First-principles data

Calculations on Al₂PAs(112̄0) in R3m (7.9 Å thick) with GGA-PBEsol yield a specific surface energy of 0.87 J/m².
With DFT-LDA, we obtain for CoRh(100) in Pmmn (6.5 Å thick) a theoretical band gap of 0.00 eV.
With rev-vdW-DF2, we obtain for As substituting for Se in ZrHfS3Se in P3m1 (1 in 4) (remark: doubtful: it includes the strain energy of another functional's geometry) a ΔE_sub of 2.02 eV.
Calculations on a neutral Cu interstitial in Sn2GeSSe5 in P1 (36-atom cell) with PBE+D3(BJ) yield a theoretical E_gap (HOMO-LUMO) of 0.000 eV.
Calculations on Pb₂STe(010) in C2/m (11.0 Å thick) with HSE06@PBE (remark: doubtful: the step to a band edge, which was taken from another method's bands, may not hold here) yield a theoretical minimum vertical band gap of 0.671 eV.
With WC, we obtain for the V_Sn⁰ defect (site 3 of 3) in Sn₃SiGe₄ in Cm (32-site supercell) (remark: doubtful) a total spin magnetic moment of the cell of 0.324 μ_B and a largest atomic spin magnetic moment of 0.081 μ_B.
With MACE-MPA-0+D3(BJ) (machine-learned potential), we obtain for Se₈S in P1 (remark: doubtful: it relaxed to a cell whose proportions differ from the given one's by over 8%) an arithmetic mean of the Voigt and Reuss shear moduli of 6.92 GPa, an E_VRH of 18.60 GPa, a highest zone-center phonon frequency of the computed cell of 284.2 1/cm, a ΔE_mix vs. P3121 Se and P3121 S of 9.829 meV/atom and a Poisson's ratio (Hill) of 0.344.
Calculations on the (010) surface of Ga2AlAs3 in Imm2 (6.0 Å film) with GGA-PBEsol yield a specific surface energy of 0.72 J/m².
Calculations on a (010)-oriented surface of lead sulphite (PbSO₃) in P2₁/m (10.6 Å thick) with DFT-LDA (remark: doubtful: it includes the strain energy of another functional's geometry) yield a specific surface energy of 0.46 J/m².
Calculations on a neutral Sr-on-Mg antisite in LiSr4Mg in I422 (24-atom cell, from the pure elements) with GGA-PBEsol yield a defect formation energy of 0.69 eV.
With PW91, we obtain for NiCoGeSi(010) in Pmn2₁ (5.3 Å thick) an E_vac − E_F of 4.74 eV.
Calculations on lonsdaleite elemental silicon(0001) (hydrogen-terminated film, 15.9 Å thick) with GGA-PBE yield a slab thickness between the outermost non-H nuclei of 13.48 Å and a smallest separation between two non-hydrogen atoms of 2.355 Å.